First-principles data

Task: estimate the r2SCAN with spin–orbit coupling result for orthorhombic SnCuCa in #44 (after r2SCAN structural relaxation, unit cell with a < c < b).
Answer: specific Sharvin conductance, (111) plane 0.346 ×10¹⁵ S/m²